1. gas-phase reaction GaMe2(StBu) → GaMe2(SH) + Me2C=CH2: ωB97M-V//PBE0-D3(BJ) (remark: not checked against measurements) reaction enthalpy at 298 K 65.2 kJ/mol, Gibbs energy of reaction at 298 K and 1 bar 9 kJ/mol, Gibbs energy of reaction at 500 K and 1 bar -31 kJ/mol, Gibbs energy of reaction at 700 K and 1 bar -70 kJ/mol
2. free-standing (011) slab of polar orthorhombic (Pca21) Hf<sub>0.5</sub>Zr<sub>0.5</sub>O<sub>2</sub> with 8 cation layers, polar axis c, Hf and Zr in alternate planes, with 3 HF taken up on each face per 37 Å² cell: r2SCAN+rVV10 (remark: not checked against measurements) effective coordination number in cation layer 7 (counted from the polarization's positive face) 6.6, effective coordination number in cation layer 8 (counted from the polarization's positive face) 6.5
3. reaction CH* → C* + H* on Mo/Si-terminated tetragonal MoSi2(110): r2SCAN+rVV10//rev-vdW-DF2 (remark: not checked against measurements) reaction energy (each species adsorbed separately) 0.98 eV
4. cubic PbS (Fm-3m), glide on (111) with slip vector 1/2[1-10]: LDA on r2SCAN geometries (remark: not checked against measurements; the crystal is soft or unstable, so it depends on the cell's height) unstable stacking fault energy (relaxed only along the normal) 694 mJ/m²
5. a-InGaZnO (In:Ga:Zn = 1:4:1), Zn atom (bonded to 4 O at 1.94 to 2.08 Å), defect-free, quenched sample 2: LAK on r2SCAN geometries (remark: such values missed their lab check; a learned potential made the glass) quadrupole coupling C_Q of ⁶⁷Zn 18.2 MHz
6. amorphous Si3N4 with 4.3 F and 4.3 NH per nm², band of the bend of NH bonded to two Si (mixed with the antisymmetric Si-N stretch of NH bonded to two Si; the higher in wavenumber of 2 such; 4 modes per cell), 1.2 nm² cell: r2SCAN+rVV10 (remark: not checked against measurements; one small patch, and a learned potential made the glass) infrared intensity (per cell, field normal to the surface) 32 km/mol
7. amorphous In-Ga oxide (In:Ga = 3:1), O atom (bonded to 3 In; 2.85 Å from the defect) at interstitial H (charge -1; as H on metal; nearest metals In at 1.8 Å, In at 2.0 Å, Ga at 2.8 Å, In at 3.0 Å and Ga at 3.1 Å): r²SCAN (remark: such values missed their lab check; a learned potential made the glass; usually not the lowest form at this charge) quadrupole coupling C_Q of ¹⁷O 2.05 MHz, field-gradient asymmetry η 0.22
8. gas-phase reaction RhCp(chd) → Rh(chd) + Cp, chd: 1,3-cyclohexadiene: ωB97M(2)//PBE0-D3(BJ) (remark: not checked against measurements; far from the other functionals; a structure keeps a stray imaginary mode) bond dissociation enthalpy at 298 K 490.4 kJ/mol
9. the gas-phase dissociative ionization e⁻ + PH2(tBu) → PH(tBu)⁺ (rearranged) + H + 2 e⁻: ωB97M-V//ωB97X-D3(BJ) (remark: not checked against measurements) thermochemical threshold energy at 0 K 10.16 eV
10. the reaction HCHO* → HCO* + H* on Al/Sc-terminated Al3Sc(111): RPBE//rev-vdW-DF2 (remark: not checked against measurements) reaction energy (each species adsorbed separately) 0.46 eV
11. the reaction IrF5* + AlH3F* → IrHF5* + AlH2F* on Al/Ir-terminated IrAl(110): harmonic transition-state theory on RPBE//rev-vdW-DF2 (remark: a bond is so stretched that an adsorbate may be little more than its pieces; only an estimate, as no saddle converged) log10 of the backward rate constant in s⁻¹ (300 °C, per site at unit coverages) 6.0
12. the aqueous conversion of [Hf(CH4N2O)(OH)4(H2O)] (octahedral, singlet, ligand bound by 1 carbonyl O) to [Hf(CH4N2O)(OH)4(H2O)2] (pentagonal bipyramidal, singlet, ligand bound by 1 carbonyl O), balanced by liquid water; ligand, in any protonation state: urea: LC-ωPBE-D3(BJ)/SMD//B3LYP-D4 with no outer waters (remark: not checked against measurements) standard Gibbs energy change at 25 °C 43.4 kJ/mol